Computed values

Compound & Case & Method & Remark & Core-level O 1s binding-energy shift (relative to its element's mean in the defect-free film) [eV] \\
\hline
InGaZnO$_{4}$ in the amorphous phase & O atom (neighbours In at 2.11 Å (which has 5 O), In at 2.12 Å (5 O), In at 2.13 Å (5 O); 2.77 Å from the defect) at an O vacancy holding one H (charge +1; as H on metal; the missing O was bonded to 1 In, 1 Ga and 1 Zn; nearest metals Ga at 2.0 Å, Zn at 2.0 Å, In at 2.5 Å, Zn at 3.2 Å and In at 3.4 Å) & r2SCAN ΔSCF & not checked against measurements; a learned potential made the glass; without the cell's charged background, about 0.2 eV higher per unit of positive charge & 0.04 \\